Compound  System  Functional  Remark  Result
C replacing O near the amorphous SiO$_{2}$/amorphous InGaZnO$_{4}$ interface (structural model 2)  3.4 Å into the amorphous InGaZnO4 from interface 2  r²SCAN  one site in one model; a metastable level in HSE06; the glass itself may hold the carrier; includes a wider rearrangement of the stack; the same calculation in HSE06 missed its lab check  (+3/+2) charge transition level above the VBM of amorphous InGaZnO$_{4}$ 1.15 eV; (0/-1) charge transition level above the VBM of amorphous InGaZnO$_{4}$ 1.44 eV
C_O-H complex near the a-HfO$_{2}$/a-InGaZnO$_{4}$ interface  3.7 Å into the amorphous InGaZnO4 from interface 2  HSE06  one site in one model; one charge is only metastable; the passivant doesn't stay bonded at the defect; includes a wider rearrangement of the stack; its depth differs with its charge; this method missed its lab check  (+5/+4) charge transition level above the VBM of amorphous InGaZnO$_{4}$ 5.87 eV; (+5/+3) charge transition level above the VBM of amorphous InGaZnO$_{4}$ 3.77 eV
an O vacancy with 2 N in place of 2 O beside it near the interface of amorphous Al2O3 on amorphous InGaZnO4  1.2 Å into the amorphous Al2O3 from interface 1  r²SCAN  one site in one model; the glass itself may hold the carrier; includes a wider rearrangement of the stack; an unsure charge correction; the same calculation in HSE06 missed its lab check  (+4/0) charge transition level above the VBM of amorphous InGaZnO$_{4}$ 0.53 eV